Simulation summary

Compound  Symmetry  Case  Method  Result
P2O2F4  P21/m  -  r²SCAN+rVV10  lattice energy 68.0 kJ/mol; lattice energy without the dispersion term 33.0 kJ/mol
monoclinic Ra₂SrUO₆  P2₁/c  -  HSE  computed band gap 4.17 eV
orthorhombic CaCrSiO₄  F222  -  r²SCAN+rVV10  largest atomic moment 3.02 μB; magnetisation 0.00 T; lead of parallel spins over the best other order -169 meV per magnetic atom
monoclinic BiMgO₂Cl  P2₁/m  -  r²SCAN+rVV10  volume 17.6 Å³ per atom
rhombohedral Cs₂BaP₂O₇  R3̄m  -  HSE  formation energy -2.57 eV per atom
monoclinic MnO(OH)·H₂O  P2₁  double counting: following, kelvin: 600  PBEsol+DMFT at 600 K, paramagnetic  paramagnet's gap by DMFT 2.2 eV; paramagnet's largest lasting local moment along one axis by DMFT 3.9 μB; largest instantaneous local moment along one axis by DMFT 3.98 μB
monoclinic AlB₃O₆  C2/c  -  r²SCAN+rVV10  bulk modulus 80 GPa
orthorhombic Ti₃ZnGa₆  Cmmm  -  r²SCAN  density 6.86 g/cm³; energy above competing phases 10 meV/atom; cohesive energy 3.70 eV/atom; states at Fermi level 0.38 per eV per atom
trigonal Na(BH₄)₂  P3̄m1  -  r²SCAN  density 0.88 g/cm³; cohesive energy 2.87 eV/atom; states at Fermi level 0.09 per eV per atom
orthorhombic Li₃LuRh₄  Cmmm  -  r²SCAN  density 9.01 g/cm³; cohesive energy 4.06 eV/atom; states at Fermi level 0.80 per eV per atom
cubic V₆WRe  Pm3̄  -  r²SCAN  density 10.07 g/cm³; energy above competing phases 105 meV/atom; cohesive energy 5.51 eV/atom; states at Fermi level 1.12 per eV per atom
cubic Na₃NbO₄  P4̄3m  -  HSE  computed least direct gap 5.69 eV
triclinic Li₃Tl₃Br₁₀  P1̄  -  r²SCAN+rVV10  computed band gap 1.84 eV
orthorhombic Mg₂(SeO₃)(TeO₃)  Pmn2₁  -  HSE  computed least direct gap 5.25 eV
monoclinic Rb₃BP₂  C2/c  -  HSE  computed least direct gap 2.59 eV
trigonal Mg₂O(OH)₂  P3̄m1  -  r²SCAN+D3  density 2.81 g/cm³; energy above competing phases 27 meV/atom
tetragonal Ni₅BSe₂  I4/mcm  -  GGA-PBE  density 7.82 g/cm³; energy above competing phases 210 meV/atom; cohesive energy 4.48 eV/atom; states at Fermi level 0.54 per eV per atom
trigonal Cs₄Li₂Sc₄S₉  P3m1  -  r²SCAN  volume 24.7 Å³ per atom
tetragonal YCuSiSe₄  I4̄  -  r²SCAN+rVV10  magnetic moment 0.00 μB per atom
orthorhombic CoFe₃Al₂O₈  Imm2  -  r²SCAN+U  bipolar splitting 1.3 eV
monoclinic TaO₂Cl  P2₁/m  -  r²SCAN+rVV10  computed band gap 2.97 eV
cubic CsTaF₆  Fm3̄m  -  r²SCAN  bulk modulus 11 GPa
monoclinic Cs₃CoO₃(O₂)  C2/m  -  r²SCAN+U  density 4.42 g/cm³; energy above competing phases 34 meV/atom
rhombohedral BaPd(CO₃)₂  R3̄  -  r²SCAN  density 4.49 g/cm³; energy above competing phases 84 meV/atom; cohesive energy 5.51 eV/atom